DFT results

Y8CP3Se3 (R-3m)
functional: r²SCAN
C_abs/V of a small sphere in water (400–700 nm): 12 μm²/μm³
C_abs/V of a small sphere in water (700–1350 nm): 18 μm²/μm³

GaRhSc2 (P4/mmm)
functional: r²SCAN
C_abs/V of a small sphere in water (400–700 nm): 17 μm²/μm³
C_abs/V of a small sphere in water (700–1350 nm): 7.5 μm²/μm³

AuCu4Pd (F-43m)
functional: r²SCAN
C_abs/V of a small sphere in water (400–700 nm): 17 μm²/μm³
C_abs/V of a small sphere in water (700–1350 nm): 5.8 μm²/μm³

ZnPd7 (I4/mmm)
functional: r²SCAN
C_abs/V of a small sphere in water (400–700 nm): 16 μm²/μm³
C_abs/V of a small sphere in water (700–1350 nm): 3.4 μm²/μm³

Ag5Pd6As (Immm)
functional: r²SCAN
C_abs/V of a small sphere in water (400–700 nm): 22 μm²/μm³
C_abs/V of a small sphere in water (700–1350 nm): 5.0 μm²/μm³

Sn4In2Sr3 (C2/m)
functional: r²SCAN
C_abs/V of a small sphere in water (400–700 nm): 11 μm²/μm³
C_abs/V of a small sphere in water (700–1350 nm): 3.4 μm²/μm³

TaB2 (I41/amd)
functional: r²SCAN
C_abs/V of a small sphere in water (400–700 nm): 18 μm²/μm³
C_abs/V of a small sphere in water (700–1350 nm): 2.0 μm²/μm³

RuMoNb6 (Pm-3)
functional: r²SCAN
C_abs/V of a small sphere in water (400–700 nm): 9.1 μm²/μm³
C_abs/V of a small sphere in water (700–1350 nm): 3.1 μm²/μm³

ScCmO4 (P4/mmm)
functional: r²SCAN
C_abs/V of a small sphere in water (400–700 nm): 18 μm²/μm³
C_abs/V of a small sphere in water (700–1350 nm): 14 μm²/μm³

PdNi2Ta (I4/mmm)
functional: r²SCAN
C_abs/V of a small sphere in water (400–700 nm): 7.1 μm²/μm³
C_abs/V of a small sphere in water (700–1350 nm): 3.0 μm²/μm³

Al2Au4ScCa (R-3m)
functional: r²SCAN
C_abs/V of a small sphere in water (400–700 nm): 27 μm²/μm³
C_abs/V of a small sphere in water (700–1350 nm): 4.1 μm²/μm³

PtMnSb (F-43m)
functional: r²SCAN
C_abs/V of a small sphere in water (400–700 nm): 11 μm²/μm³
C_abs/V of a small sphere in water (700–1350 nm): 16 μm²/μm³

La2AgSi3 (Imm2)
functional: r²SCAN
C_abs/V of a small sphere in water (400–700 nm): 16 μm²/μm³
C_abs/V of a small sphere in water (700–1350 nm): 5.9 μm²/μm³

rhombohedral NiLaO3
functional: r²SCAN+U
C_abs/V of a small sphere in water (400–700 nm): 17 μm²/μm³
C_abs/V of a small sphere in water (700–1350 nm): 17 μm²/μm³

SnInTe2 (R-3m)
functional: r²SCAN+rVV10
C_abs/V of a small sphere in water (400–700 nm): 10 μm²/μm³
C_abs/V of a small sphere in water (700–1350 nm): 5.0 μm²/μm³

Cu6LaP2 (P4/mmm)
functional: r²SCAN
C_abs/V of a small sphere in water (400–700 nm): 19 μm²/μm³
C_abs/V of a small sphere in water (700–1350 nm): 6.7 μm²/μm³

RuCuSr2O6 (I4/m)
functional: r²SCAN+U
C_abs/V of a small sphere in water (400–700 nm): 16 μm²/μm³
C_abs/V of a small sphere in water (700–1350 nm): 3.6 μm²/μm³

RhTa2Ti2 (I4/mmm)
functional: r²SCAN
C_abs/V of a small sphere in water (400–700 nm): 15 μm²/μm³
C_abs/V of a small sphere in water (700–1350 nm): 3.5 μm²/μm³

Mo5Nb6Ge (Immm)
functional: r²SCAN
C_abs/V of a small sphere in water (400–700 nm): 9.4 μm²/μm³
C_abs/V of a small sphere in water (700–1350 nm): 3.1 μm²/μm³

Y2AuGa7 (P4mm)
functional: r²SCAN
C_abs/V of a small sphere in water (400–700 nm): 11 μm²/μm³
C_abs/V of a small sphere in water (700–1350 nm): 3.3 μm²/μm³

GaPt4Sr2Ge3 (P-4m2)
functional: r²SCAN
C_abs/V of a small sphere in water (400–700 nm): 29 μm²/μm³
C_abs/V of a small sphere in water (700–1350 nm): 5.5 μm²/μm³

SnRhCoSc (F-43m)
functional: r²SCAN
C_abs/V of a small sphere in water (400–700 nm): 14 μm²/μm³
C_abs/V of a small sphere in water (700–1350 nm): 5.2 μm²/μm³

Pd4SrTe2 (P42/mnm)
functional: r²SCAN
C_abs/V of a small sphere in water (400–700 nm): 20 μm²/μm³
C_abs/V of a small sphere in water (700–1350 nm): 6.2 μm²/μm³

InPtRhLa (P-3m1)
functional: r²SCAN
C_abs/V of a small sphere in water (400–700 nm): 19 μm²/μm³
C_abs/V of a small sphere in water (700–1350 nm): 5.8 μm²/μm³